Simulation summary

formula  symmetry  system  method  result
MgInGaF6  P312  (2-1-14) surface, ending in MgInGaF6 over MgInGaF6  r²SCAN  In surface-atom displacement along the outward normal, referenced to the slab center -0.31 Å; Ga surface-atom displacement along the outward normal, referenced to the slab center -0.43 Å; Mg surface-atom displacement along the outward normal, referenced to the slab center -0.57 Å
tetragonal PrSbTe  #129  (100)-oriented surface, terminated by half a layer of PrSbTe, with PrSbTe beneath  r2SCAN+rVV10  Pr surface-atom displacement along the outward normal, referenced to the slab center -0.32 Å; Sb surface-atom displacement along the outward normal, referenced to the slab center -0.19 Å; Te surface-atom displacement along the outward normal, referenced to the slab center 0.14 Å
tetragonal lanthanum chromium nitride (La₃Cr₂N₆)  #139  (101)-oriented surface, CrN-terminated, with N beneath  r²SCAN  Cr surface-atom displacement along the outward normal, referenced to the slab center -0.12 Å; N surface-atom displacement along the outward normal, referenced to the slab center 0.28 Å
monoclinic C₈H₁₀BaN₂O₇  #15  (110)-oriented surface, H-terminated, with BaHO beneath  r2SCAN+rVV10  H surface-atom displacement along the outward normal, referenced to the slab center -0.03 Å
triclinic Y₂Co(SO₄)₂(TeO₃)₂  #2  (001)-oriented surface, terminated by half a layer of Co, with O beneath  r2SCAN+U  Co surface-atom displacement along the outward normal, referenced to the slab center -0.60 Å
BaCu2Si2O7  Pnma  (001) surface, ending in 2 O over 2 Cu  r²SCAN  O surface-atom displacement along the outward normal, referenced to the slab center 0.06 Å
rhombohedral platinum selenide (PtSe)  #166  (101̄10)-oriented surface, terminated by half a layer of Se, with Pt beneath  r2SCAN+rVV10  Se surface-atom displacement along the outward normal, referenced to the slab center 0.01 Å
rhombohedral ordered W₀.₅Mo₀.₅F₃  #148  (0001)-oriented surface, terminated by half a layer of Mo, with 3 F beneath  r2SCAN+U  Mo surface-atom displacement along the outward normal, referenced to the slab center -1.03 Å
triclinic copper magnesium oxide (Cu₂Mg₇O₉)  #2  (023)-oriented surface, Cu₂Mg₇O₉-terminated, with Cu₂Mg₇O₉ beneath  r²SCAN  Mg surface-atom displacement along the outward normal, referenced to the slab center -0.02 Å; O surface-atom displacement along the outward normal, referenced to the slab center 0.05 Å; Cu surface-atom displacement along the outward normal, referenced to the slab center 0.11 Å
tetragonal Ta  #136  (110)-oriented surface, terminated by 2 Ta, with 2 Ta and 4 Ta beneath  r²SCAN  Ta surface-atom displacement along the outward normal, referenced to the slab center -0.23 Å
ErCuSn  P63/mmc  (21-30) surface, ending in Cu (out of CuSn) over Sn (out of CuSn) and 2 Er  r²SCAN  Cu surface-atom displacement along the outward normal, referenced to the slab center -0.35 Å
GdAlO₃ perovskite  #62  (001)-oriented surface, terminated by 2 O, with O beneath  r²SCAN  O surface-atom displacement along the outward normal, referenced to the slab center -0.21 Å
Ti5Ga3  P63/mcm  (10-10) surface, ending in Ga over Ti  r²SCAN  Ga surface-atom displacement along the outward normal, referenced to the slab center 0.04 Å
ErAsTe  Pnma  (102) surface, ending in As over Te, Te, As and Er  r²SCAN  As surface-atom displacement along the outward normal, referenced to the slab center 0.08 Å
monoclinic barium ruthenium oxide (BaRuO₄)  #14  (001)-oriented surface, terminated by half a layer of O, with Ba beneath  r²SCAN  O surface-atom displacement along the outward normal, referenced to the slab center 0.82 Å
hexagonal intermetallic Mg₂AuAl  #194  (101̄1)-oriented surface, Mg-terminated, with MgAl beneath  r²SCAN  Mg surface-atom displacement along the outward normal, referenced to the slab center -0.02 Å
tetragonal CaBiS₂F  #129  (001)-oriented surface, S-terminated, with Bi beneath  r2SCAN+rVV10  S surface-atom displacement along the outward normal, referenced to the slab center -0.07 Å
CaMgOS  Pca21  (120) surface, ending in CaS over MgO  r²SCAN  Ca surface-atom displacement along the outward normal, referenced to the slab center -0.13 Å; S surface-atom displacement along the outward normal, referenced to the slab center 0.03 Å
sulvanite Cu₃NbSe₄  -  (100)-oriented surface, terminated by half a layer of Cu, with 2 Se beneath  r²SCAN  Cu surface-atom displacement along the outward normal, referenced to the slab center -0.32 Å
hexagonal intermetallic Nb₂RhAl₃  #194  (101̄0)-oriented surface, Nb₂Al-terminated, with 2 Al beneath  r²SCAN  Nb surface-atom displacement along the outward normal, referenced to the slab center -0.35 Å; Al surface-atom displacement along the outward normal, referenced to the slab center 0.05 Å
borcarite (Ca₄Mg[B₄O₆(OH)₆](CO₃)₂)  -  (100)-oriented surface, H-terminated, with 2 O beneath  r2SCAN+rVV10  H surface-atom displacement along the outward normal, referenced to the slab center 0.05 Å
monoclinic intermetallic YCuZn  #12  (001)-oriented surface, YCu-terminated, with Zn beneath  r²SCAN  Cu surface-atom displacement along the outward normal, referenced to the slab center -0.34 Å; Y surface-atom displacement along the outward normal, referenced to the slab center -0.05 Å
half-Heusler MgNiBi  #216  (110)-oriented surface, MgNiBi-terminated, with MgNiBi beneath  r²SCAN  Mg surface-atom displacement along the outward normal, referenced to the slab center -0.08 Å; Bi surface-atom displacement along the outward normal, referenced to the slab center 0.10 Å; Ni surface-atom displacement along the outward normal, referenced to the slab center -0.17 Å
rhombohedral strontium ruthenium oxide (SrRuO₃)  #167  (0001)-oriented surface, terminated by half a layer of Ru, with SrO₃ beneath  r²SCAN  Ru surface-atom displacement along the outward normal, referenced to the slab center -0.61 Å